Simulation summary

Al$_{3}$PSb$_{2}$ [P3m1]
functional: HSE12
calculated E$_{g}$ (direct): 1.201 eV

GaAl$_{2}$Ag$_{3}$Se$_{6}$ [C2]
functional: r²SCAN
ρ: 5.168 g/cm3
mean nearest-neighbour distance: 2.474 Å
cell length a: 13.86 Å
b: 5.576 Å
lattice parameter c: 8.449 Å
angle β between the conventional lattice vectors a and c: 115.0 degrees

In$_{3}$Ru [P4$_{2}$/mnm], biaxially strained by -1% in the (110) plane
functional: PET-OMAD-S+D3(BJ) (machine-learned potential)
remark: without LO-TO splitting
highest optical phonon frequency at Γ: 275 1/cm

Rb₄OBrI [I4mm], on the lattice of K4OBrI
functional: DD-RSH-CAM
calculated E$_{g}$ (direct): 3.877 eV

Pb$_{2}$MgS$_{2}$Se [Immm]
functional: r²SCAN
average electron effective mass: 0.25 m0

AlNiRuMn [F$\bar{4}$3m], uniaxially strained by +2.25% along [001], zero transverse strain
functional: WC
net magnetization: 0.99 μB/atom

SnCaNaK [F$\bar{4}$3m]
functional: r²SCAN
average κ$_{L}$ at 300 K: 1.445 W/(m·K)
mean phonon thermal conductivity κ$_{ph}$ at 300 K, excluding phonon-isotope scattering: 1.453 W/(m·K)

Ti2Rh [I4/mmm], -3.6% biaxial strain in the (001) plane, other dimensions held
functional: r²SCAN
remark: doubtful: the average over energy may be far from the value at the Fermi level itself, and can even change the other way
electronic DOS in a window of about ±0.2 eV centered on the Fermi energy: 0.381 states/eV per atom

TlBa$_{2}$KI$_{6}$ [R3]
functional: r2SCAN+D4
calculated E$_{g}$ (direct): 4.314 eV

BaAlGaPo4 [I222]
functional: r2SCAN+rVV10
ΔE$_{f}$: -0.73 eV per atom

Mo$_{2}$SSe$_{2}$Te [R3m], biaxially strained by +2.4% in the (0001) plane
functional: MACE-MPA-0+D3(BJ) (machine-learned potential)
minimum optical phonon frequency ω$_{min}$ at the Γ point (imaginary modes negative): 25.94 1/cm

PtHf$_{3}$Se$_{8}$ [P$\bar{3}$m1]
functional: HSE06+D3(BJ)
cell volume per atom: 22.8 A^3/atom